Computed values

According to LAK, hexagonal BaCl$_{2}$ (P$\bar{6}$2m) has an average electron effective mass of 0.58 m₀.

According to rev-vdW-DF2, HfGeTi2O8 (Pmm2) (-3% biaxial strain in the (001) plane, other dimensions held) (remark: doubtful) has an average electron effective mass of 3.28 m₀.

According to GGA-PBE, trigonal Hg$_{2}$Zn$_{6}$S$_{7}$Se (P3m1) ((11$\bar{2}$0) biaxial strain, ε = -2%) has an average electron effective mass of 0.12 m₀.

At the GGA-PBEsol level, monoclinic ordered Ga$_{0.25}$Sc$_{0.75}$N (Pm) shows an average electron effective mass of 0.58 m₀.

At the r²SCAN level, a 2D sheet of vanadium rhenium sulfide (VReS4) (in-plane strain: -1%, biaxial) shows an average electron effective mass of 0.55 m₀.

At the vdW-DF level, palmierite-type Sr$_{3}$V$_{2}$O$_{8}$ (+2.4% [0001] uniaxial strain, lateral dimensions fixed) shows an average electron effective mass of 2.30 m₀.

At the GGA-PBE level, tetragonal BaCaSn$_{2}$O$_{6}$ (P4/mmm) shows an average electron effective mass of 0.17 m₀.

At the LDA level, Mg2TiO4 (P4122) (-1.5% biaxial strain in the (001) plane) (remark: doubtful) shows an average electron effective mass of 3.39 m₀.

At the GGA-PBE level, orthorhombic HfGe$_{2}$SiO$_{8}$ (Cmmm) (+3.6% [010] uniaxial strain, lateral dimensions fixed) shows an average electron effective mass of 0.32 m₀.

At the GGA-PBE level, trigonal Sn$_{4}$Ge$_{2}$SeTe$_{5}$ (P3m1) (remark: doubtful) shows an average electron effective mass of 0.38 m₀.

According to LDA, tetragonal NaCaSb (P4/nmm) has an average electron effective mass of 0.43 m₀.

According to GGA-PBEsol, monoclinic MgZnSn$_{2}$O$_{6}$ (Pm) has an average electron effective mass of 0.15 m₀.

At the GGA-PBEsol level, rhombohedral H$_{2}$TaNbO$_{6}$ (R3) shows an average electron effective mass of 0.59 m₀.

At the LDA+U level, tetragonal Ca$_{2}$TiSnO$_{6}$ (I4/m) shows an average electron effective mass of 0.63 m₀.

According to GGA-PBE, monoclinic MgCdZn$_{2}$S$_{4}$ (Pm) has an average electron effective mass of 0.18 m₀.

According to LDA (VWN), monoclinic ordered GeS$_{0.5}$Se$_{0.5}$ (P2$_{1}$/c) has an average electron effective mass of 0.25 m₀.

At the GGA-PBE level, tetragonal Sr$_{2}$TiSnO$_{6}$ (P4mm) ((001) biaxial strain, ε = +2.25%) shows an average electron effective mass of 0.53 m₀.

According to GGA-PBEsol, monoclinic TaSbO$_{5}$ (P2/m) ((001) biaxial strain, ε = -2.4%) has an average electron effective mass of 0.32 m₀.

According to SCAN, LiGe2N3 (Cmc21) (on the lattice of LiSi2N3) has an average electron effective mass of 0.34 m₀.

According to LDA, monoclinic ordered Hf$_{0.25}$Ti$_{0.75}$O$_{2}$ (P2/m) ((100) biaxial strain, ε = -1.5%) (remark: doubtful) has an average electron effective mass of 0.88 m₀.

According to GGA-PBEsol, hexagonal ZrSiC$_{2}$ (P6$_{3}$mc) ((0001) biaxial strain, ε = -1%) has an average electron effective mass of 0.44 m₀.

At the GGA-PBEsol level, tetragonal CsPbI$_{3}$ shows an average electron effective mass of 0.19 m₀.

At the GGA-PBE level, HfSnGe2O8 (I-4) shows an average electron effective mass of 0.26 m₀.

According to GLLB-SC, triclinic Ga$_{3}$Al$_{3}$AsP$_{5}$ (P1) (at a pressure of 1.5 GPa) has an average electron effective mass of 0.36 m₀.